Simulation summary

Na migration by the vacancy mechanism in MoC (P-6m2) (on Mo's site, paired with a vacancy of Mo) was studied in RPBE on r2SCAN geometries (remark: not checked against measurements; activation energies built on it missed their lab check), where its migration barrier (within the (001) plane) equals 3.47 eV, its upper bound on the migration barrier (in all three dimensions) equals 3.69 eV and its top of the highest hop in which the guest moves (above the lowest guest-vacancy pair) equals 1.38 eV.